Relaxed structures from a DFT study of Pt on Si's site in SiC (F-43m); 3C polytype

They can include metastable forms, forms that only their symmetry keeps from distorting, and reference structures, such as a clean host or a free molecule. Many lattices were held, and may come from another functional. Learned potentials proposed many of the starting structures, and made any amorphous part.

A supercell with the defect (108 C, 1 Pt and 107 Si atoms, net moment 2 μB), relaxed in HSE06:
216
Lattice="0 13.0701 0 -13.0701 0 0 0 0 13.0701" pbc="T T T"
Pt -13.068 0 0.001
Si -8.721 0.001 -0.001
Si -4.349 0 0.001
Si -6.535 2.176 0
Si -2.179 2.202 0.01
Si -8.707 4.363 -0.001
Si -4.362 4.361 0.001
Si 0 4.364 0
Si -10.889 6.535 0
Si -6.535 6.535 0
Si -2.181 6.535 0
Si -8.708 8.709 0
Si -4.364 8.708 0
Si -0.001 8.707 0
Si -10.891 10.867 0.003
Si -6.535 10.894 0
C -7.628 1.088 1.088
C -3.255 1.087 1.091
C -9.792 3.281 1.092
C -5.445 3.266 1.09
C -1.091 3.284 1.098
C -11.979 5.448 1.091
C -7.62 5.448 1.09
C -3.273 5.449 1.091
C -9.798 7.622 1.09
C -5.451 7.623 1.091
C -1.091 7.623 1.091
C -11.981 9.789 1.095
C -7.626 9.805 1.089
C -3.28 9.789 1.094
C -9.817 11.982 1.088
C -5.442 11.982 1.088
C -11.929 1.206 1.195
C -1.151 11.868 1.203
Si -6.535 0 2.176
Si -2.182 0.003 2.205
Si -8.712 2.181 2.178
Si -4.354 2.178 2.179
Si -0.017 2.215 2.216
Si -10.891 4.362 2.183
Si -6.534 4.356 2.179
Si -2.184 4.366 2.183
Si -8.71 6.534 2.18
Si -4.361 6.536 2.18
Si 0 6.535 2.181
Si -10.888 8.705 2.182
Si -6.537 8.714 2.179
Si -2.18 8.707 2.184
Si -13.059 10.856 2.214
Si -8.718 10.892 2.178
Si -4.359 10.89 2.181
Si -10.892 13.066 2.201
C -9.795 1.095 3.278
C -5.446 1.089 3.266
C -1.093 1.095 3.283
C -11.98 3.293 3.293
C -7.623 3.268 3.268
C -3.269 3.269 3.27
C -9.799 5.448 3.269
C -5.447 5.446 3.268
C -1.092 5.451 3.272
C -11.979 7.621 3.272
C -7.624 7.625 3.268
C -3.272 7.622 3.27
C -9.802 9.801 3.269
C -5.449 9.802 3.268
C -1.092 9.777 3.293
C -11.981 11.974 3.281
C -7.626 11.981 3.265
C -3.28 11.977 3.282
Si -8.709 0 4.36
Si -4.364 0.001 4.363
Si -0.001 0 4.363
Si -10.892 2.185 4.362
Si -6.534 2.179 4.355
Si -2.184 2.182 4.366
Si -8.711 4.358 4.357
Si -4.359 4.358 4.358
Si -0.003 4.37 4.37
Si -10.889 6.535 4.359
Si -6.535 6.535 4.358
Si -2.182 6.536 4.36
Si -13.069 8.7 4.37
Si -8.711 8.712 4.358
Si -4.36 8.713 4.358
Si -10.888 10.888 4.365
Si -6.537 10.891 4.356
Si -2.18 10.886 4.363
C -11.98 1.091 5.447
C -7.621 1.09 5.446
C -3.273 1.09 5.449
C -9.799 3.27 5.447
C -5.447 3.268 5.446
C -7.623 5.446 5.446
C -3.271 5.446 5.447
C -9.8 7.624 5.446
C -5.447 7.624 5.446
C -11.979 9.798 5.45
C -7.624 9.802 5.445
C -3.272 9.8 5.448
C -9.799 11.98 5.448
C -5.451 11.98 5.448
C -1.091 11.979 5.447
C -1.092 3.272 5.45
C -11.979 5.452 5.452
C -1.092 7.618 5.452
Si -10.89 0 6.535
Si -6.535 0 6.535
Si -2.181 0 6.535
Si -8.71 2.18 6.534
Si -4.36 2.18 6.537
Si 0 2.181 6.535
Si -10.888 4.36 6.534
Si -6.535 4.357 6.535
Si -2.182 4.359 6.536
Si -8.711 6.535 6.535
Si -4.36 6.535 6.535
Si 0 6.535 6.535
Si -10.888 8.711 6.535
Si -6.535 8.713 6.535
Si -2.182 8.711 6.534
Si -8.71 10.89 6.536
Si -4.361 10.89 6.534
Si 0 10.89 6.535
C -9.797 1.09 7.62
C -5.449 1.09 7.624
C -1.091 1.091 7.623
C -11.978 3.272 7.62
C -7.623 3.268 7.624
C -3.271 3.269 7.623
C -9.799 5.446 7.623
C -5.447 5.446 7.624
C -1.091 5.451 7.619
C -11.979 7.618 7.618
C -7.623 7.624 7.624
C -3.271 7.624 7.624
C -9.799 9.801 7.622
C -5.447 9.802 7.624
C -1.092 9.798 7.62
C -11.979 11.979 7.622
C -7.62 11.98 7.622
C -3.272 11.98 7.621
Si -8.706 0.001 8.707
Si -4.361 -0.001 8.71
Si 0 0 8.707
Si -10.886 2.183 8.704
Si -6.536 2.179 8.715
Si -2.177 2.184 8.709
Si -13.067 4.37 8.7
Si -8.711 4.358 8.712
Si -4.359 4.357 8.713
Si -10.888 6.536 8.71
Si -6.535 6.535 8.713
Si -2.182 6.534 8.711
Si -8.711 8.713 8.712
Si -4.359 8.712 8.712
Si -0.003 8.7 8.7
Si -10.891 10.887 8.708
Si -6.534 10.891 8.714
Si -2.183 10.887 8.704
C -11.977 1.096 9.786
C -7.624 1.089 9.804
C -3.274 1.093 9.794
C -9.801 3.27 9.8
C -5.447 3.268 9.803
C -1.089 3.291 9.779
C -7.623 5.446 9.802
C -3.271 5.447 9.801
C -11.978 5.451 9.798
C -9.798 7.622 9.8
C -5.447 7.624 9.802
C -1.092 7.62 9.798
C -11.98 9.777 9.777
C -7.622 9.802 9.802
C -3.269 9.801 9.801
C -9.791 11.978 9.789
C -5.445 11.981 9.805
C -1.09 11.973 9.787
Si -10.888 0.006 10.866
Si -6.535 0 10.894
Si -13.049 2.214 10.856
Si -8.716 2.178 10.892
Si -4.357 2.179 10.892
Si -10.886 4.367 10.887
Si -6.536 4.356 10.891
Si -2.177 4.361 10.887
Si -8.71 6.536 10.89
Si -4.36 6.534 10.89
Si 0 6.535 10.89
Si -10.892 8.708 10.885
Si -6.534 8.715 10.891
Si -2.184 8.705 10.888
Si -8.712 10.892 10.889
Si -4.353 10.891 10.893
Si -0.015 10.854 10.856
Si -2.179 13.061 10.87
C -1.134 1.198 11.875
C -11.926 11.873 11.864
C -9.815 1.089 11.98
C -5.442 1.088 11.982
C -11.977 3.285 11.974
C -7.624 3.266 11.981
C -3.275 3.278 11.978
C -9.797 5.45 11.98
C -5.449 5.447 11.98
C -1.091 5.448 11.98
C -11.979 7.623 11.979
C -7.62 7.623 11.98
C -3.273 7.621 11.98
C -9.793 9.791 11.975
C -5.445 9.804 11.981
C -1.092 9.788 11.975
C -7.628 11.982 11.982
C -3.254 11.979 11.983
Si -10.888 2.204 13.062
Si -2.182 10.865 13.068

A supercell with the defect (108 C, 1 Pt and 107 Si atoms), relaxed in HSE06:
216
Lattice="0 13.0701 0 -13.0701 0 0 0 0 13.0701" pbc="T T T"
Si -8.72 0 0
Si -4.35 0 0
Si -10.902 2.169 0.001
Si -6.535 2.176 0
Si 0 4.35 0
Si -8.716 4.354 0
Si -4.355 4.355 -0.001
Si -10.894 6.535 0
Si -6.535 6.535 0
Si -2.177 6.535 0
Si -8.715 8.715 -0.001
Si -4.355 8.715 0.001
Si 0 8.72 0.001
Si -6.535 10.894 0
Si -2.171 10.899 0.006
Pt -0.006 13.064 0
C -7.628 1.088 1.088
C -3.255 1.083 1.095
C -9.807 3.263 1.095
C -5.444 3.266 1.088
C -1.084 3.255 1.095
C -11.982 5.442 1.088
C -7.625 5.445 1.089
C -3.266 5.444 1.088
C -9.804 7.626 1.088
C -5.446 7.624 1.089
C -1.088 7.628 1.088
C -11.987 9.815 1.095
C -7.626 9.804 1.088
C -3.266 9.804 1.098
C -9.815 11.986 1.095
C -5.442 11.982 1.088
C -11.937 1.133 1.248
C -1.139 11.931 1.258
Si -6.535 0 2.176
Si -2.193 0.016 2.238
Si -8.713 2.174 2.183
Si -4.354 2.179 2.178
Si -0.019 2.19 2.235
Si -10.896 4.357 2.183
Si -6.534 4.356 2.177
Si -2.18 4.354 2.178
Si -8.714 6.536 2.177
Si -4.357 6.534 2.177
Si 0 6.535 2.176
Si -10.891 8.716 2.178
Si -6.536 8.713 2.177
Si -2.175 8.711 2.185
Si -13.054 10.877 2.238
Si -8.716 10.891 2.178
Si -4.359 10.895 2.185
Si -10.881 13.051 2.235
C -9.782 1.09 3.291
C -5.447 1.091 3.265
C -1.1 1.098 3.312
C -11.98 3.288 3.291
C -7.623 3.269 3.265
C -3.269 3.268 3.27
C -9.801 5.447 3.265
C -5.447 5.446 3.265
C -1.091 5.446 3.265
C -11.98 7.623 3.265
C -7.624 7.623 3.265
C -3.27 7.622 3.267
C -9.802 9.801 3.27
C -5.448 9.8 3.267
C -1.091 9.779 3.294
C -11.972 11.97 3.312
C -7.624 11.979 3.265
C -3.291 11.979 3.294
Si -4.372 0.002 4.369
Si 0 0 4.378
Si -10.888 2.182 4.365
Si -6.534 2.181 4.354
Si -2.189 2.188 4.378
Si -8.711 4.359 4.355
Si -4.36 4.359 4.357
Si -0.003 4.37 4.368
Si -10.889 6.536 4.354
Si -6.535 6.535 4.356
Si -2.182 6.533 4.355
Si -13.068 8.698 4.369
Si -8.711 8.71 4.357
Si -4.36 8.71 4.356
Si -10.882 10.881 4.378
Si -6.537 10.888 4.355
Si -2.183 10.887 4.366
Si -8.7 13.067 4.368
C -7.616 1.091 5.448
C -9.797 3.273 5.447
C -5.448 3.27 5.445
C -7.624 5.446 5.445
C -3.271 5.447 5.445
C -11.979 5.454 5.448
C -9.8 7.622 5.445
C -5.447 7.623 5.445
C -1.092 7.615 5.449
C -7.623 9.799 5.445
C -3.273 9.797 5.448
C -5.455 11.978 5.449
C -11.977 1.093 5.453
C -3.279 1.092 5.454
C -1.093 3.278 5.454
C -11.978 9.791 5.454
C -9.792 11.977 5.454
C -1.094 11.976 5.453
Si -10.885 0 6.535
Si -6.535 0 6.535
Si -2.185 0 6.535
Si -8.706 2.182 6.531
Si -4.364 2.183 6.538
Si 0 2.185 6.535
Si -10.888 4.364 6.531
Si -6.535 4.359 6.535
Si -2.183 4.364 6.539
Si -8.711 6.535 6.535
Si -4.36 6.535 6.535
Si 0 6.535 6.535
Si -10.888 8.706 6.538
Si -6.535 8.71 6.535
Si -2.183 8.706 6.532
Si -8.706 10.887 6.538
Si -4.364 10.888 6.532
Si 0 10.885 6.535
C -9.791 1.092 7.616
C -5.454 1.091 7.621
C -1.093 1.093 7.617
C -11.978 3.279 7.616
C -7.623 3.27 7.625
C -3.273 3.273 7.622
C -9.8 5.447 7.625
C -5.447 5.447 7.625
C -1.092 5.455 7.621
C -11.979 7.616 7.621
C -7.623 7.623 7.625
C -3.271 7.623 7.625
C -9.797 9.797 7.622
C -5.447 9.8 7.625
C -1.092 9.792 7.616
C -11.977 11.977 7.617
C -7.615 11.978 7.621
C -3.279 11.978 7.616
Si -8.699 0.003 8.701
Si 0 0 8.693
Si -10.881 2.189 8.692
Si -6.536 2.181 8.715
Si -2.182 2.183 8.705
Si -13.067 4.371 8.701
Si -8.711 4.359 8.713
Si -4.359 4.359 8.715
Si -10.889 6.534 8.715
Si -6.535 6.535 8.715
Si -2.181 6.537 8.716
Si -8.711 8.711 8.715
Si -4.359 8.711 8.714
Si -0.002 8.7 8.702
Si -10.887 10.888 8.705
Si -6.533 10.889 8.716
Si -2.188 10.882 8.693
Si -4.37 13.068 8.702
C -11.97 1.1 9.758
C -7.623 1.091 9.805
C -3.289 1.091 9.779
C -9.801 3.269 9.8
C -5.447 3.27 9.804
C -1.09 3.291 9.777
C -11.979 5.447 9.805
C -7.624 5.446 9.804
C -3.27 5.448 9.804
C -9.8 7.623 9.804
C -5.446 7.624 9.805
C -1.091 7.624 9.805
C -11.979 9.781 9.779
C -7.622 9.801 9.804
C -3.268 9.802 9.8
C -9.779 11.98 9.777
C -5.446 11.979 9.805
C -1.099 11.972 9.76
Si -10.877 0.019 10.832
Si -13.052 2.193 10.832
Si -0.016 10.88 10.835
Si -2.19 13.054 10.835
Si -6.535 0 10.894
Si -8.716 2.179 10.892
Si -4.359 2.175 10.887
Si -10.891 4.354 10.892
Si -6.536 4.357 10.893
Si -2.174 4.359 10.886
Si -8.713 6.534 10.893
Si -4.356 6.536 10.893
Si 0 6.535 10.894
Si -10.895 8.712 10.887
Si -6.534 8.714 10.893
Si -2.179 8.717 10.894
Si -8.712 10.896 10.886
Si -4.353 10.891 10.894
C -1.134 1.139 11.817
C -11.931 11.936 11.817
C -9.814 1.084 11.975
C -5.442 1.088 11.982
C -11.986 3.256 11.975
C -7.626 3.266 11.982
C -3.264 3.265 11.974
C -9.804 5.444 11.982
C -5.445 5.445 11.981
C -1.088 5.442 11.982
C -11.982 7.628 11.982
C -7.625 7.625 11.981
C -3.266 7.626 11.983
C -9.805 9.806 11.974
C -5.444 9.804 11.983
C -1.084 9.816 11.977
C -7.628 11.982 11.982
C -3.254 11.986 11.977
Si -2.17 2.17 13.067
Si -10.9 10.9 13.067
